First-principles data

With r2SCAN+rVV10, we obtain for the band of the umbrella of CH3 bonded to Si (3 modes per cell) at the reacting site after the step O-H* + SiMe3(NMe2) → O-SiMe3* + HNMe2 on Si(111) with each topmost Si atom capped by a single OH group (1.2 nm² cell) (remark: an idealized termination; the product may have lower forms) an intensity-weighted harmonic frequency ΣI_iω_i/ΣI_i of 1263 cm⁻¹ and a ν̃_harm with H replaced by ²H of 1005 cm⁻¹.
Calculations on an O atom (neighbours Zn at 1.96 Å (which has 4 O), Zn at 2.04 Å (4 O), Zn at 2.05 Å (4 O), In at 2.14 Å (5 O); 2.43 Å from the defect) at an O vacancy (charge +2; the missing O was bonded to 1 In and 3 Zn; nearest metals Zn at 1.8 Å, Zn at 2.0 Å, Zn at 2.2 Å, In at 2.4 Å and Ga at 3.5 Å) in non-crystalline In–Ga–Zn oxide with [In]:[Ga]:[Zn] = 1:1:4 with LAK ΔSCF on r2SCAN geometries (remark: not checked against measurements; a learned potential made the glass; without the cell's charged background, about 0.2 eV higher per unit of positive charge) yield an O 1s core-level shift (CLS) from the mean O binding energy in the pristine film of 0.24 eV.
Calculations on a substrate-free layer, 2.9 nm thick, parallel to the (100) plane of AuAl2 [Fm-3m] (19 atomic layers, both faces Al-terminated, 300 K, current along [011]) with PBEsol on rescaled r2SCAN geometries (remark: not checked against measurements) yield a width-normalized ballistic conductance at ΔEF = -0.2 eV of 27.2 G₀/nm, a width-normalized ballistic conductance at ΔEF = -0.1 eV of 27.1 G₀/nm, a width-normalized ballistic conductance at ΔEF = +0.1 eV of 27.6 G₀/nm and a width-normalized ballistic conductance at ΔEF = +0.2 eV of 24.3 G₀/nm.
Calculations on the F-43m phase of GaP with Te-for-P substitution at 6.25% of the P positions (doping level 1.5×10²¹ cm⁻³) (periodic array of neutral dopants, at the undoped r2SCAN lattice, no spin-orbit coupling) with TASK on r2SCAN geometries (remark: not checked against measurements) yield a doping-induced valence band edge shift (aligned at the host cores) of -0.059 eV, an unfolded spectral weight of the valence band maximum of 99 %, a Te-projected weight of the valence-band edge of 7.0 %, a change in CBM energy due to doping, with the host atom cores as reference of -0.204 eV, a conduction-band-edge spectral weight after doping of 83 % and a tellurium character of the conduction band edge of 4.5 %.
With HSE06 + one-dimensional multiphonon theory, we obtain for the (F_i + Mg_Si) complex in 4H-SiC (on the hexagonal site of Si, net spin 1 μB at charge -2 and 0 μB at charge -3) (remark: one charge is never the lowest (negative U); the pair isn't bound at some charges; from an extrapolated curve; other routes probably dominate; such values missed their lab check badly, and real capture can be far faster) a direct NMP hole capture cross section, 300 K, charge state -3 of 4.3e-20 cm², a direct NMP hole capture cross section, 150 K, charge state -3 of 3.7e-20 cm², a direct NMP hole capture cross section, 450 K, charge state -3 of 1.1e-19 cm², a hole capture coefficient Cp at 300 K by direct multiphonon capture, initial charge state -3 of 3.9e-13 cm³/s and an activation energy of the hole capture cross section near 300 K for charge state -3 of 0.04 eV.
With r2SCAN, we obtain for beryllium-doped wurtzite Zn0.67Mg0.33O (4.17% of cation sites) (stress-free, one quasi-random Zn30Mg16Be2O48 cell) (remark: not checked against measurements) an ε11^S (static, ⊥ c) of 7.39 and a static dielectric constant along c at fixed strain of 8.33.
Calculations on the gas-phase ion-pair formation e⁻ + Co(CO)2(NO)(NMe3) → Co(CO)2(NO)⁻ + NMe3⁺ + e⁻ with B2GP-PLYP-D3(BJ)//ωB97X-D3(BJ) (remark: not checked against measurements) yield a thermochemical threshold at 0 K of 7.28 eV.
Calculations on a C dangling bond (backed by three C, a C on a Si site of the top layer) near the interface of SiO2 on the polar faces of 4H-SiC (model 4) (0.9 Å into the 4H-SiC from interface 1, the Si face, (0001), of 4H-SiC against SiO2, total charge 0, reaction: C-H + NH3 → C-NH2 + H2) with r2SCAN (remark: one path at one site in one model; the bonds that change differ from those named; not checked against measurements) yield an activation energy of the forward reaction of 3.80 eV, a reverse energy barrier of 2.88 eV and an energy of reaction (final minus initial state) of 0.91 eV.
Calculations on the reaction Ta((CH3)3CN)(N(CH3)2)2(NH2)* → Ta((CH3)3CN)(N(CH3)2)2(NH)* + H* on N-terminated ε-TaN(10-11) with rev-vdW-DF2 (remark: this method missed its lab check) yield an activation energy (Ea) relative to the adsorbed reactant state of 1.07 eV.
Calculations on Zn on Hf's site near the interface of amorphous HfO2 on amorphous InGaZn4O7 (5.9 Å into the amorphous HfO2 from interface 1, at a site bonded to 6 O) with r2SCAN (remark: one site in one model; a metastable level in HSE06; the same calculation in HSE06 missed its lab check) yield a -1/-2 CTL referenced to the VBM of amorphous InGaZn4O7 of 0.61 eV.
With LC-ωPBE-D3(BJ)/SMD//B3LYP-D4, we obtain for the Si–N scission reaction between F⁻ and a water-solvated silicon nitride cluster (Si(OH)3-NHSi(NH2)3) (3 further explicit waters, etchant at 1 mol/L, an alternative to the lowest path found, associative path) (remark: this method missed its lab check; ωB97M-V's Si-N barriers are far below those from measured etch rates) a ΔG‡(25 °C, largest rise from reactants or any earlier minimum) of 74.9 kJ mol⁻¹.
Calculations on Th substituting for Ir at the Σ5 (310)[001] symmetric tilt grain boundary in fcc Ir (one Th atom per 0.23 nm² of boundary, pulled along its normal at 0 K with the lateral lattice held, 44-site bicrystal 3.9 Å across at its narrowest with boundaries 14 Å apart) with r2SCAN (remark: a rearranged structure's, as its atoms slid first) yield a mean transverse (lateral) stress at maximum normal stress, positive in tension of 11.5 GPa and a tangential stress on the boundary plane at the peak normal stress of 0.0 GPa.
Calculations on the aqueous oxidation of the Si-B bond of SiH2(OH)-BH3⁻ (a cluster model of boron-doped silicon) by H2O2 with HCl (3 further explicit waters, etchant at 1 mol/L, its parts already together, one-step oxidation) with DLPNO-CCSD(T)/CBS//B3LYP-D4 plus ωB97M-V/SMD solvation (remark: this method missed its lab check; another of the molecules may react from a side branch more easily; a lower path may exist) yield a ΔG‡(25 °C, largest rise from reactants or any earlier minimum, incl. off-path) of 114.6 kJ mol⁻¹ and a log10(k_Eyring/s⁻¹) per bond at 25 °C with 1 mol/L pre-associated etchant of -7.3.
With r2SCAN ΔSCF on r2SCAN+rVV10 geometries, we obtain for a Hf atom (in a molecule with no bond to the surface; bonded to 3 N and 5 C) of intact adsorbed HfCp(NMe2)3 on β-Si3N4(0001) with 6.0 NH2 and 6.0 NH per nm² (coverage 0.67 per nm²) (remark: not checked against measurements; less sure for a transition metal in a compound) a Hf 4f7/2 CLS (reference: Hf coordinated to 3 N and 5 C in a free CpHf(NMe2)3 molecule) of -0.69 eV, an initial-state part of the Hf 4f7/2 shift (relative to Hf bonded to 3 N and 5 C in gaseous HfCp(NMe2)3) of 0.00 eV and a final-state (screening) part of the Hf 4f7/2 shift (relative to Hf bonded to 3 N and 5 C in gaseous HfCp(NMe2)3) of -0.69 eV.
With r2SCAN, we obtain for the (O_N + Mg_B) complex in cubic BN (charge 0, atom: Mg with 1 O at 1.81 Å and 3 N at 1.82 Å, part of the defect) a ground-state q_Bader(Mg) of 1.56 e.
With r2SCAN, we obtain for the B_i defect in VSi2 [P6_222] (most stable site, B next to 4 Si and 4 V) an energy quantum of the softest of the three localised boron vibrations with the host held fixed of 68 meV, an intermediate ħω of the three localized B modes in a rigid host lattice of 90 meV and a ħω_max of the three B modes (fixed host) of 94 meV.
Calculations on interstitial H in amorphous In-Ga-Sn oxide (In:Ga:Sn = 1:1:1) with DD-PBE0 (remark: a learned potential made the glass; not checked against measurements; some of its traps are shallow in r2SCAN, and may ionise in a larger cell) yield a standard deviation among sites of the energy of the hydroxyl form with two neighbouring trapped electrons minus that of the hydride form in the -1 charge state of 0.23 eV.
With rev-vdW-DF2, we obtain for SiH2I adsorbed on Ni-terminated δ-Ni2Si(100) (axes b < a < c) precovered with 22.9 Ni per nm² (1.05 nm² cell) (remark: this method missed its lab check on clean surfaces; an adsorbed state may be short-lived) a ΔE_form with SiH4, HI and H2 gases as the energy reference of -3.29 eV.
Calculations on an O atom (neighbours Ga at 1.81 Å (which has 4 O), Ga at 1.86 Å (4 O)) in non-crystalline In–Ga–Zn oxide with [In]:[Ga]:[Zn] = 1:2:1 (defect-free, quenched sample 8, 1 eV broadening, energy scale calibrated to ZnO's measured peak) with LAK with a full core hole on r2SCAN geometries (remark: not checked against measurements; a learned potential made the glass) yield a X-ray absorption cross-section σ at O K-edge peak 1 of 2 of 0.89 Mb and an O K-edge absorption cross section at the 2nd of 2 peaks of 0.77 Mb.
With r2SCAN, we obtain for an In atom (bonded to 6 O; 3.95 Å from the defect) at interstitial H (charge -1; as H on metal; nearest metals Zn at 1.6 Å, Zn at 1.7 Å, Zn at 2.0 Å, Zn at 2.6 Å and Zn at 3.4 Å) in In-Zn-O in the amorphous phase (In:Zn at. ratio 1:3) (remark: not checked against measurements; a learned potential made the glass; usually not the lowest form at this charge; without the cell's charged background, about 0.2 eV higher per unit of positive charge; with the core hole its sign may differ) an initial-state chemical shift of the In 1s binding energy from its mean in the defect-free film of -0.19 eV and an In 1s binding energy shift without final-state effects, relative to the same atom in the absence of the defect of -0.01 eV.
Calculations on the band of the O-H stretch of OH bonded to two Al (2 modes per cell) at the reacting site before the step O-H* + (O)2HfCl2* → (O)3HfCl* + HCl (earlier: HfCl4 binds at O-H and loses Cl as HCl, then the grafted group loses Cl as HCl to another O-H) on hydroxylated α-Al2O3(0001), with 15.3 bridging OH per nm² (1.4 nm² cell) with rev-vdW-DF2 (remark: not checked against measurements) yield an IR intensity per cell with the field normal to the surface of 22 km/mol.
With r2SCAN+rVV10, we obtain for a monolayer of SnS2 atop a polar Ga2Se3 monolayer isostructural with α-In2Se3 (1×1 on 1×1 cells, the polar layer strained to fit, the polar layer's dipole away from SnS2, which lies on its sixfold side) (remark: not checked against measurements) an electrostatic potential jump across the slab, top minus bottom vacuum of -1.395 V.
With r2SCAN, we obtain for AlSb (F-43m) with Zn on 3.12% of the Al sites (5.4×10²⁰ cm⁻³) (periodic array of neutral dopants, at the undoped r2SCAN+rVV10 lattice) (remark: not checked against measurements) a ⟨Δa/a⟩ expected on full cell relaxation of -0.060 %, a dopant lattice expansion coefficient β = (Δa/a)/N of -1.12 Å^3 and a calculated Eg(strained) − Eg(unstrained) for the dopant-induced lattice strain alone of -0.002 eV.
With r2SCAN+rVV10 on rev-vdW-DF2 geometries, we obtain for an ordered monolayer of the phosphonic acid C11H23O3P (R-PO(OH)2 → RPO3H* + ½ H2, R = undec-10-enyl) on bare Al(111) surface (3.63 molecules per nm², 1 per cell) (remark: not checked against measurements; a thicker slab binds a little more weakly) an energy of reaction per attached molecule starting from the unfunctionalised substrate and the gas (negative if downhill) of -3.34 eV.
Calculations on an O atom (bonded to 2 Ga and 2 Zn; 2.02 Å from the defect) at an O vacancy (charge +2; the missing O was bonded to 2 Ga and 2 Zn; nearest metals Ga at 1.9 Å, Zn at 2.4 Å, Ga at 2.4 Å, Zn at 2.5 Å and Zn at 3.6 Å) in non-crystalline In–Ga–Zn oxide with [In]:[Ga]:[Zn] = 2:1:3 with LAK on r2SCAN geometries (remark: such values missed their lab check; a learned potential made the glass; includes a lasting rearrangement of the glass) yield a nuclear quadrupole coupling constant C_Q of ¹⁷O of -3.11 MHz.
With HSE06, we obtain for the (Na_Mg + N_O) complex in rock-salt MgO (charge 0, spin 1, about C2v symmetry, nucleus: Na with 5 O at 2.15 to 2.22 Å and 1 N at 2.24 Å, part of the defect, 2.24 Å from the atom with the most spin) (remark: the isotropic part lacks core polarization) an isotropic hyperfine constant A_iso of ²³Na of 1.89 MHz and an axial component (A∥ − A_iso)/2 of the sodium-23 hyperfine tensor of 4.68 MHz.
Calculations on Mg and Hf co-doped wurtzite Al0.75Sc0.25N (4.17% and 4.17% of cation sites, respectively) (stress-free, one quasi-random Al32Sc12Hf2Mg2N48 cell, uniform polarization reversal through the layered hexagonal structure) with r2SCAN+rVV10 (remark: this method missed its lab check; real films switch at far lower fields) yield an intrinsic Ec from the steepest slope of the path (forward) of 13.2 MV/cm and an intrinsic coercive field from the maximum slope of the switching path, backward of 11.9 MV/cm.
Calculations on an O atom (neighbours Zn at 1.98 Å (which has 4 O), In at 2.11 Å (5 O), In at 2.24 Å (5 O), In at 2.26 Å (5 O); 2.55 Å from the defect) at an O vacancy holding one H (charge -1; as H on metal; the missing O was bonded to 1 In, 1 Ga and 2 Zn; nearest metals Ga at 1.8 Å, Zn at 2.1 Å, In at 2.4 Å, Zn at 2.7 Å and Ga at 3.2 Å) in non-crystalline In–Ga–Zn oxide with [In]:[Ga]:[Zn] = 3:2:1 with LAK on r2SCAN geometries (remark: such values missed their lab check; a learned potential made the glass; it may ionize in a larger cell; metals trap two of the electrons, and in HSE06 such forms are almost never as stable as charge +1) yield a nuclear quadrupole coupling constant C_Q of ¹⁷O of -2.32 MHz and an electric field gradient asymmetry parameter of 0.70.
Calculations on the (Si_Hf + B_Si) complex in hafnon (HfSiO4) (in its lowest form at each charge) with r2SCAN (remark: the pair may not be bound; not checked against measurements) yield a V_rel (q = -3, EF = VBM) of 6.1 Å^3, a relaxation volume ΔV_rel of the -3 charge state, Fermi energy at the conduction band edge of -5.9 Å^3, a dΔE_f/dε for (001) in-plane biaxial strain (positive in tension), q = -3, εF = 0 at the VBM of -128 meV/%, a strain derivative of the defect formation energy for uniaxial stress along [100] (tensile strain positive), charge state -3, EF at the VBM, minimum over defect orientations of -61 meV/% and a formation energy change per unit tensile strain under [100] uniaxial stress, highest value over orientations, q = -3, EF at the valence band maximum of -60 meV/%.
With transition-state theory on r2SCAN+rVV10 with RPBE's prefactor, we obtain for a single Cr adatom on Fe(100) (remark: this method missed its lab check on barriers; functionals disagree on its spin) a surface-diffusion hop rate per path, lowest-barrier direction, 25 °C of 4800 s⁻¹, a surface-diffusion hop rate per path, lowest-barrier direction, 100 °C of 260000 s⁻¹, a surface-diffusion hop rate per path, lowest-barrier direction, 250 °C of 2.4e+07 s⁻¹ and a surface-diffusion hop rate per path, lowest-barrier direction, 400 °C of 3e+08 s⁻¹.
Calculations on the reaction CH3CH(CH3)CH3* → CH3CH(CH2)CH3* + H* on Al-terminated Ni2Al3(10-11) with r2SCAN+rVV10//rev-vdW-DF2 (remark: not checked against measurements) yield a ΔE_rxn (species adsorbed separately) of -0.43 eV.
Calculations on Si cluster model Si(SiH3)3-H undergoing Si-H oxidation by aqueous HO2⁻ (no further explicit waters, etchant at 1 mol/L, multistep oxidation) with PBE0-D3(BJ)/SMD//B3LYP-D4 (remark: this method missed its lab check; no saddle was found, so a constrained structure stands in for it; in ωB97M-V/SMD it lies below a neighboring minimum, so is no barrier from that side; with so few waters the separated reactants lie too high, so the etchant seems too reactive) yield a Gibbs free energy of the first transition state (Si-O bond formation) relative to the separated reactants at 25 °C of 25.6 kJ mol⁻¹.